Computed values

tetragonal NbMo2O6 (space group P4_2/mnm)
functional: r²SCAN+rVV10
theoretical density: 6.15 g/cc
energy relative to competing phases: 56 meV/atom
E_coh: 6.33 eV atom⁻¹
electronic density of states at the Fermi level N(E_F): 0.08 per eV per atom